Computed values

When a configurationally random alloy of Bi2Fe3AlO9 (space group Pbam) is calculated with r2SCAN+U, the mean absolute spin magnetic moment within Fe atomic spheres is 3.83 Bohr magnetons and the mean absolute spin magnetic moment within O atomic spheres is 0.08 Bohr magnetons.

We ran r2SCAN on a configurationally random alloy of Gd0.875Y0.125TaO4 (space group C2/c) and found that its mean absolute spin magnetic moment within Gd atomic spheres is 6.87 Bohr magnetons.

We ran r2SCAN on a configurationally random alloy of MnPt0.5Rh0.5 (space group Pm-3m) and found that its mean absolute spin magnetic moment within Mn atomic spheres is 4.01 Bohr magnetons, its mean absolute spin magnetic moment within Rh atomic spheres is 0.14 Bohr magnetons and its mean absolute spin magnetic moment within Pt atomic spheres is 0.07 Bohr magnetons.

When a configurationally random alloy of Mo0.75Nb0.25Se2 (space group P63/mmc) is calculated with r2SCAN+rVV10, the mean absolute spin magnetic moment within Nb atomic spheres is 0.05 Bohr magnetons.